DFT results

NdHg(110)/potassium fluoride (100) stack, fit 2 | r2SCAN+rVV10 | minimum interfacial distance: 2.50 angstrom | interface dipole: 3.25 eV
InAlAs₂(110) with a lanthanum monosilicide overlayer | r2SCAN with HSE06 band edges (remark: this method failed a lab check: a barrier's change between two contacts on one III–V crystal; this method failed a lab check: a barrier's change between two nitrides or other such compounds on Si or Ge) | n-type Schottky barrier: 0.483 eV | p-type Schottky barrier: 0.877 eV
Ca₃BiN(110) covered by aluminum arsenide (110) | r2SCAN+rVV10 with HSE06 band edges | valence band offset Ev(film) − Ev(substrate): -1.91 eV | conduction band offset Ec(film) − Ec(substrate): -0.634 eV
Bi₂Al₄O₉(010)/SiGe(110) stack | r2SCAN+rVV10 | interfacial work of separation: 0.998 J m⁻² | minimum interfacial distance: 1.65 angstrom | interface dipole: -1.87 eV